When an ordered monolayer of the phosphonic acid C8H19O3P (R-PO(OH)2 → RPO3* + H2, R = octyl) on bare NiAl(110) is calculated with rev-vdW-DF2 (remark: this kind of calculation missed its lab check; at one density or more, the molecules pull a cation off the surface, and may etch it), the packing density with the lower energy per molecule (3.46 vs. 4.33) is 3.46 molecules/nm².
When the band of the antisymmetric deformation of CH3 bonded to Al and Rh (the lower in wavenumber of 2 such; one mode per cell) at the reacting site before the step Cl* + AlMe2* → AlMe2Cl (earlier: AlMe2Cl monomer dissociates at its bond to Cl) on pristine Rh(111) (cell area 1.0 nm²) is calculated with PBEsol (remark: such values missed their lab check in r2SCAN+rVV10), the wave number (harmonic) is 1328 cm⁻¹.
When the aqueous cleavage of the Hf-O bond of Hf(OH)3-OTi(OH)3 (a cluster model of doped or mixed HfO2) by acid hydrolysis with H3O⁺ (3 additional explicit water molecules, 1 M etchant, hydrolysis) is calculated with LC-ωPBE-D3(BJ)/SMD//B3LYP-D4 (remark: this method missed its lab check; the metal has fewer neighbors than in many solids, so may react far more easily than its film; the metal may hold too few waters; ωB97M-V's barriers on metals are below measured ones; forms with a further bridge, which can be much lower, were left out), the largest free energy barrier at 25 °C measured from the reactants or any preceding minimum is 68.8 kJ mol⁻¹ and the log10 of the pseudo-first-order Eyring rate constant per bond in s⁻¹ at 25 °C and 1 mol/L etchant is 0.7.
When the Ir_{Ti} defect in tetragonal strontium titanate (charge +1, spin 1, about C1 symmetry, nucleus: Ir with 6 O at 1.88 to 1.98 Å, part of the defect and with the most spin) is calculated with HSE06 (remark: transition-metal guests' couplings missed their lab check; much of the isotropic part may be the PAW potential's error; the PAW potential made test molecules' isotropic parts too large; some of the distortion may be the host's own; the orbital term is left out, and may be large; the isotropic part lacks core polarization; in a test radical the isotropic part was over 25% off the all-electron value), the isotropic ¹⁹³Ir hyperfine coupling a is -77.4 MHz.
When vacancy-mediated migration of Hf in cubic Au (gold) (Fm3̄m) (substitutional on the Au site, paired with V_Au) is calculated with r2SCAN, the net Bader charge of the Hf atom in the transition state is 2.00 e, the local magnetic moment on Hf in the transition state is 0 μB, the relaxation volume at the saddle point is -1.3 Å³ and the closest Hf-Au contact in the saddle-point configuration is 2.71 Å.
When an O atom (bonded to 3 Ga; 3.99 Å from the defect) at an O vacancy (charge +2; the missing O was bonded to 3 Ga; nearest metals Ga at 1.9 Å, Ga at 2.1 Å, Ga at 2.4 Å, Ga at 3.1 Å and In at 3.3 Å) in amorphous In-Ga-O with In:Ga = 1:2 is calculated with LAK on r2SCAN geometries (remark: such values missed their lab check; a learned potential made the glass), the ¹⁷O C_Q is 5.71 MHz.
We ran r2SCAN+rVV10 on the reaction N-H* + Sn(iPr)(NMe2)3 → N-Sn(iPr)(NMe2)2* + HNMe2 (first ligand exchange) on β-Si₃N₄(0001) with NH₂ at 6.0 × 10¹⁴ cm⁻² and NH at 6.0 × 10¹⁴ cm⁻² (1.50 nm² supercell) and found that its TS partial charge on the reacting Sn atom (Hirshfeld partitioning) is 0.63 e, its ε_HOMO of the product slab relative to the vacuum level after removal of any volatile product is -4.32 eV, its slab ε_LUMO referenced to the vacuum level (after the step, any evolved gas removed) is -0.69 eV and its reaction-induced change in the cell's outward surface dipole, with any gaseous byproduct removed, relative to the surface before the step is -0.07 e Å.
We ran r2SCAN on HSE06 geometries on a N_{O}-Nb_{Zr} pair in monoclinic zirconia (P2₁/c) (charge +1, spin 1/2, on the O site with 3 Zr at a mean 2.09 Å, about C1 symmetry, nucleus: Zr with 6 O at 2.03 to 2.27 Å and 1 N at 2.25 Å, 2.25 Å from the atom with the most spin) (remark: hardly checked against measurements for such a metal; this charge is never the stable one; the isotropic part is numerically unsure by about 3 MHz; the isotropic part lacks core polarization; in a test radical the isotropic part was over 25% off the all-electron value) and found that its isotropic component of the ⁹¹Zr hyperfine tensor is 9.18 MHz.
We ran rev-vdW-DF2 on PtSSe over HfS₂ (S, Pt and Se planes from the bottom up) under AbC AcB-to-AbC BaC sliding (atomic planes listed from the bottom, A/B/C for anions, layers strained to share one in-plane unit cell) (remark: not checked against measurements; sensitive to the choice of valence shells) and found that its work of separation of the AbC AcB stacked bilayer is 18.94 meV/Å^2, its energy barrier for layer sliding, leaving AbC AcB stacking is 19.86 meV per unit cell, its sliding barrier per area out of AbC AcB stacking is 1.747 meV/Å^2, its energy barrier for layer sliding, leaving AbC BaC stacking is 11.96 meV per unit cell and its maximum lateral shear stress between the layers, starting from AbC AcB stacking is 382 MPa.
When the reaction Ru(C2H5)Cp(CO)2* → Ru(C2H5)Cp(CO)* + CO* on Ru(0001) precovered with 10.1 O per nm² (surface cell area 1.59 nm²) is calculated with harmonic transition-state theory on rev-vdW-DF2 (remark: this method missed its lab check on clean surfaces' barriers; may be too fast, as any rise to the separated fragments isn't counted), the log₁₀ of the forward rate constant kf (s⁻¹) at 200 °C is 11.8, the log₁₀ of the forward rate constant kf (s⁻¹) at 300 °C is 11.9 and the log₁₀ of the forward rate constant kf (s⁻¹) at 400 °C is 12.0.
When the band of the symmetric Al-O stretch of OH bonded to two Al and Hf (mixed with the symmetric Hf-O stretch of OH bonded to Hf; one mode per cell) at the reacting site before the step O-H* + O-Hf(OH)3* → (O)2Hf(OH)2* + H2O (earlier: HfCl4 binds at O-H and loses Cl as HCl, then H2O replaces the grafted group's Cl with OH, releasing HCl (three times)) on hydroxylated α-Al₂O₃(0001) (15.3 bridging OH/nm²) (cell area 1.4 nm²) is calculated with PBEsol (remark: not checked against measurements; less sure, as it couples to atoms that were held), the integrated IR absorption intensity per cell, polarised along the surface normal is 1.5 km/mol.
We ran ωB97M-V/SMD//B3LYP-D4 on HF-induced splitting of SiF₃-SnH₃ (SiGeSn model cluster) at its Si–Sn bond under aqueous conditions (3 additional explicit water molecules, 1 M etchant, associative mechanism) (remark: this method missed its lab check) and found that its electronic energy change from the isolated reactants to the product complex is -146.8 kJ mol⁻¹.
We ran PBEsol on r2SCAN geometries on an added silver atom in amorphous SiO₂ with OH/Si = 1/6 (charge state 0, averaged over the lowest-energy site in each cell) (remark: not checked against measurements; the glass is a bond-switching model; the glass settled further in some cells) and found that its solution energy with respect to elemental bulk Ag is 2.89 eV and its solution energy with a gas-phase Ag atom as reference is -0.20 eV.
When AlCl₃ adsorbed on Al-terminated γ-TiAl(110) precovered with 6.6 I per nm² (surface cell area 1.37 nm²) is calculated with rev-vdW-DF2 (remark: may include a further rebuilding of the surface; a rough estimate, and no saddle; the path's top lies elsewhere), the ΔE_pen of the molecule through the layer, relative to the free gas-phase molecule is 1.20 eV.
When an In atom (bonded to 6 O; 3.92 Å from the defect) at interstitial H (charge -1; as a hydroxyl; nearest metals Ga at 2.3 Å, Ga at 2.4 Å, In at 2.8 Å, In at 3.0 Å and In at 3.1 Å) in amorphous In-Ga-O with In:Ga = 3:1 is calculated with r2SCAN (remark: such values missed their lab check, which had only other elements; a learned potential made the glass; it may ionize in a larger cell; metals trap two of the electrons, and in HSE06 such forms are almost never as stable as charge +1), the ¹¹⁵In quadrupolar coupling constant C_Q is -228 MHz and the asymmetry ηQ of the quadrupole coupling tensor is 0.30.
When the silicon nitride cluster model SiF₃-NHSi(NH₂)₃ in the second intermediate state of its Si–N bond-breaking reaction with HF in water (3 further explicit waters, etchant at 1 mol/L, associative path; at this point: adduct) is calculated with B3LYP-D4/C-PCM, the Si–N_LG distance (LG: leaving group) is 1.791 Å, the length of the new Si-O bond is 1.954 Å and the ∠(new ligand–central atom–leaving group) is 90 °.
When a Zn atom (neighbours O at 1.92, 1.94 and 1.95 Å; H at 1.65 Å; nearest metal In at 2.90 Å; 1.65 Å from the defect) at an O vacancy holding one H (charge +1; as H on metal; the missing O was bonded to 3 In and 1 Zn; nearest metals Zn at 1.8 Å, In at 2.2 Å, In at 2.3 Å, In at 2.8 Å and In at 2.9 Å) in amorphous In-Zn oxide (In:Zn = 1:1) is calculated with r2SCAN (remark: not checked against measurements; a learned potential made the glass; without the cell's charged background, about 0.2 eV higher per unit of positive charge; with the core hole its sign may differ), the initial-state Zn 1s core-level shift (CLS) from the mean Zn binding energy in the defect-free film is 0.95 eV and the initial-state Zn 1s core-level shift (CLS) from the same atom's binding energy in the pristine structure is 0.75 eV.
We ran TASK on V_Ga near the Si₃N₄/Al₀.₂₅Ga₀.₇₅N interface on the polar faces of Al₀.₂₅Ga₀.₇₅N (depth 3.2 Å in Al₀.₂₅Ga₀.₇₅N from interface 1 between metal-polar (0001) Al₀.₂₅Ga₀.₇₅N and Si₃N₄) (remark: one site in one model; shallow levels aren't counted; the defect moves or rebonds away from this site; a broken-symmetry spin state) and found that its stable charge state q at EF = EV (Al₀.₂₅Ga₀.₇₅N) is 3 e and its favored charge state under n-type-limit conditions, EF = EC of Al₀.₂₅Ga₀.₇₅N is -3 e.
When the recoil ejection of HfF4 from the surface of m-HfO₂(1̄11) surface, modified from bare by replacing O with 2 F (5.3 nm⁻²) (kick along the outward surface normal applied to HfF₄ as a unit, bridging ligands included, 3 Hf-O, 1 Hf-F and 4 F-Hf surface bonds, Hf 1.86 Å beneath the topmost atom, 1.31 nm² supercell, T = 0 K) is calculated with r2SCAN (remark: not checked against measurements), the frozen-geometry removal energy E_rem of neutral HfF₄ is 15.97 eV.
When a shorted capacitor of wurtzite Al0.67Sc0.33N (0001) between Mo(110) electrodes (8 cation planes thick, ordered alloy with zigzag chains of the rarer cation, bcc Mo strained to fit the film, abrupt single-domain model, with 1/3 N added for each outermost cation at its top interface, polarized away from the top interface) is calculated with TASK on r2SCAN+rVV10 geometries (remark: not checked against measurements; an electrode reconstructed), the ΔΦBn (top interface, vs. stoichiometric interface) is 0.15 eV.
We ran finite-field PBEsol on those unreacted N-H bonds that were held in place (9 per cell) around the step N-H* + HfCl4 → N-HfCl3* + HCl on NH₂/H-terminated GaN(101̄0) (one NH₂ on each surface Ga, one H on each surface N) (cell area 1.0 nm²) (remark: not checked against measurements; the product may have lower forms; each bond is taken as a local mode) and found that its total stretching-mode intensity IIR after the reaction step (surface-normal field) is 74 km/mol.
When a surface Ti atom (bonded to 5 O, and to S of the adsorbate; 0.8 Å below the adsorbate-free surface's top heavy atom) beside intact adsorbed BuSH on bare anatase TiO2(101) (coverage 0.86 per nm²) is calculated with PBEsol ΔSCF on r2SCAN+rVV10 geometries (remark: its lab check passed, but had no case like this; less sure for a transition metal in a compound), the Ti 2p3/2 binding energy shift relative to the substrate peak is -0.14 eV.
We ran r2SCAN+rVV10 on rescaled r2SCAN geometries on the Heᵢ defect in orthorhombic TiSi (titanium monosilicide) (Pnma) (in a 1 bar helium atmosphere, barring compound formation) (remark: not checked against measurements) and found that its common logarithm of the equilibrium He-to-host atom ratio in solid solution at 100 °C is -59.1, its common logarithm of the equilibrium He-to-host atom ratio in solid solution at 400 °C is -35.5 and its common logarithm of the equilibrium He-to-host atom ratio in solid solution at 800 °C is -24.5.
When a Zr_{Si}-Naᵢ pair in alpha-quartz silica (charge 0, spin 1/2, about C1 symmetry, nucleus: O with 2 Si at 1.62 Å, 3.03 Å from the atom with the most spin) is calculated with r2SCAN on HSE06 geometries (remark: this charge is never the stable one), the e²qQ/h for ¹⁷O is -4.92 MHz and the local spin population from Voronoi analysis is 0.033 electrons.